Computed values

BiLi$_{2}$SbS$_{4}$ (P4/mmm), (1,1) superlattice by revTPSS => computed band gap E$_{g}$ 0.00 eV
Bi$_{3}$N$_{4}$, 2D slab, 2L, θ = 180°, N atop Bi by LDA => computed band gap E$_{g}$ 0.00 eV
rhombohedral perovskite AlBiO$_{3}$ by HSE06 => computed band gap E$_{g}$ 3.97 eV
NaRbH$_{2}$O$_{2}$ (Pm) by HSE06@PBE => computed band gap E$_{g}$ 4.34 eV